Calculations on super-tetragonal BiFeO3 with r2SCAN+U yield a magnetic moment of 0.00 μB/atom. Experiment gives BiFeO3 (perovskite) a saturation moment per atom of 0.01 μB (in a saturating field, 5 K, weak ferromagnetism of canted antiferromagnet, epitaxial film, SQUID magnetometry). Calculations on Ca2SnN (Cmcm) with r²SCAN yield a magnetic moment of 0.00 μB/atom. With r²SCAN, we obtain for AlTaO4 (Pbcn) a magnetic moment of 0.00 μB/atom. Calculations on Ti8VReOs2B12 (Pmmm) with GGA-PBEsol yield a magnetic moment of 0.00 μB/atom. Calculations on NiTa3N2 (P-6m2) with GGA-PBEsol yield a magnetic moment of 0.00 μB/atom. Calculations on SrNiO3 (Pnma) with r²SCAN yield a magnetic moment of 0.00 μB/atom. Calculations on Ti3Si2 (P4/mbm) with r²SCAN yield a magnetic moment of 0.00 μB/atom. With r²SCAN, we obtain for NaTa2Mo2C4F (P4/nmm) a magnetic moment of 0.00 μB/atom.